{"compound": "nitrogen substituting for oxygen in amorphous indium zinc oxide with In:Zn = 1:2", "system": "O site coordinated by two Zn (2.00, 2.09 Å) and two In (2.08, 2.09 Å) in the pristine host", "method": "hybrid DFT (HSE06)", "remark": "a learned potential made the glass; not checked against measurements, and a related check on crystals missed; the RPA puts such levels lower in energy; one site in one model; may include the glass's own relaxation", "E_CBM - E(+/-) [eV]": 0.34}
{"compound": "fluorine substituting for oxygen in amorphous gallium zinc oxide with Ga:Zn = 1:1", "system": "at an O position whose bonds measured 1.80 and 1.83 Å to Ga and 1.95 Å to Zn before the defect was introduced", "method": "DD-PBE0", "remark": "a learned potential made the glass; not checked against measurements; one site in one model", "E_CBM - E(+/-) [eV]": 0.06}
{"compound": "fluorine substituting for oxygen in amorphous indium gallium oxide with In:Ga = 2:1", "system": "O site, original bond lengths Ga–O 1.85 Å, In–O 2.17 Å, In–O 2.18 Å, Ga–O 2.23 Å", "method": "hybrid DFT (HSE06)", "remark": "a learned potential made the glass; not checked against measurements; one site in one model", "E_CBM - E(+/-) [eV]": -0.88}
{"compound": "O-site N dopant in amorphous InGaZnO (In/Ga/Zn = 3/2/1)", "system": "at an O position whose bonds measured 1.88 and 1.89 Å to Ga and 2.25 and 2.29 Å to In before the defect was created", "method": "HSE06 (relaxed in HSE06)", "remark": "a learned potential made the glass; not checked against measurements, and a related check on crystals missed; one site in one model", "E_CBM - E(+/0) [eV]": 0.66, "E_CBM - E(0/-) [eV]": 1.04, "E(+/-) - E_VBM [eV]": 1.58, "E(+/0) - E_VBM [eV]": 1.77, "E(0/-) - E_VBM [eV]": 1.39}